Task: estimate the GGA-PBEsol result for platinum dialuminide in No. 225 (fluorite structure, strained along the (110) plane normal with transverse dimensions clamped).
Answer: true tensile stress at 1.2% strain 2.36 GPa, true tensile stress at 3% strain 5.77 GPa, true tensile stress at 6% strain 11.0 GPa, true tensile stress at 9% strain 15.7 GPa, true tensile stress at 12% strain 19.4 GPa and true tensile stress at 15% strain 22.1 GPa